DFT results

Compound & Space group & Method & Result \\
\hline
Li3CeAs2 & P-3m1 & r2SCAN & total magnetic moment per atom 0.0 Bohr magnetons per atom \\
Ba$_{2}$Bi$_{2}$O$_{2}$Se$_{3}$ & C2/m, No. 12 & r2SCAN shifted to the HSE06 gap with spin–orbit coupling & n (E ∥ c, λ = 589 nm) 2.52; refractive index at 589 nm normal to the bc plane 4.13; refractive index along the b axis at 589 nm 4.65 \\
Ba$_{2}$LaTeO$_{6}$ & I4/m, No. 87 & r2SCAN & reflectivity (450 nm) 16 %; reflectivity (550 nm) 13 %; reflectivity (633 nm) 11 %; reflectivity (650 nm) 11 % \\
C$_{14}$H$_{14}$CoN$_{2}$O$_{4}$ & P$\bar{1}$, No. 2 & r2SCAN+rVV10 & effective mass of electrons at an angle of 2° to [011] 1.2 m_e; conduction-band effective mass 10° off the bc-plane normal 4.8 m_e; effective mass of electrons at an angle of 13° to [01$\bar{1}$] 14 m_e \\
SrLaSi2 & Amm2 & r2SCAN & stiffness matrix element C$_{44}$ 38.6 GPa; stiffness matrix element C$_{55}$ 27.4 GPa; stiffness matrix element C$_{66}$ 56.4 GPa \\
Ti$_{4}$TaGe$_{3}$ & I4/mcm, No. 140 & r2SCAN & average QTAIM charge of Ti 1.13 e; average QTAIM charge of Ta 0.33 e; average QTAIM charge of Ge -1.61 e \\
Pd$_{5}$Ga & C2/m, No. 12 & r2SCAN & gallium electric field gradient (V$_{zz}$) 3.44 ×10²¹ V/m²; EFG asymmetry (Ga) 0.83; size of the Ga NMR quadrupolar coupling C$_{Q}$ 14.2 MHz; highest Ga NQR frequency 7.89 MHz \\
ordered In$_{0.2}$Ga$_{0.8}$ & I4/mmm, No. 139 & r2SCAN & computed E$_{gap}$ 0.0 eV \\